Computed values

crystal; space group; functional; calculated band gap E_g [eV]
monoclinic MgZn2Cl6; C2/m, monoclinic; GW (G0W0 from PBE); 6.60